compound  case  theory  bond length from Fe to the ligand's O on N [Å]  shortest bond distance between iron and an aqua ligand [Å]  longest Fe–OH2 bond length [Å]
[Fe(NH2OH)(H2O)5]³⁺ in aqueous solution  octahedral, sextet, ligand bound by 1 O on N, protonated at amine N; ligand, in any protonation state: hydroxylamine  B3LYP-D4/C-PCM with no outer waters  1.902  2.050  2.097